Calculations on a Zn atom (bonded to 4 O at 1.86 to 2.15 Å) in amorphous InGaZnO4 (cooled at 270 K/ps) (defect-free, quenched sample 2) with r2SCAN with semicore states (remark: such values missed their lab check; a learned potential made the glass) yield a C_Q (e²qQ/h) of ⁶⁷Zn of 31.4 MHz.